Calculated properties

Task: estimate the LAK on r2SCAN geometries result for a metal with a share of the trapped electrons at interstitial H (charge -1; with two electrons trapped on metals) in amorphous indium gallium oxide with an atomic In:Ga ratio of 1:5 (remark: such values missed their lab check, which had only other elements; a learned potential made the glass; some sites may ionize in a larger cell; most sites include a lasting rearrangement of the glass; most sites are probably less stable than at charge +1).
Answer: absolute value of C_Q(¹¹⁵In), averaged over the 4 sites with 5-fold oxygen coordination 279 MHz

Task: estimate the DFT-r2SCAN result for a metal with a share of the trapped electrons at an O vacancy holding one H (charge -1; with two electrons trapped on metals) in a-InGaZnO (In:Ga:Zn = 1:3:2) (remark: such values missed their lab check, which had only other elements; a learned potential made the glass; some sites may ionize in a larger cell; some sites include a lasting rearrangement of the glass; most sites are probably less stable than at charge +1).
Answer: unsigned ¹¹⁵In QCC (C_Q), avg. of 13 In sites 333 MHz, ¹¹⁵In C_Q magnitude (min. of 13 In sites) 158 MHz, max. absolute ¹¹⁵In QCC (C_Q, 13 In sites) 522 MHz, site-to-site variation in the absolute ¹¹⁵In quadrupole coupling constant C_Q (1σ, 13 indium sites) 106 MHz, absolute value of C_Q(¹¹⁵In), averaged over the 5 sites with 3-fold oxygen coordination 387 MHz and absolute value of C_Q(¹¹⁵In), averaged over the 8 sites with 4-fold oxygen coordination 300 MHz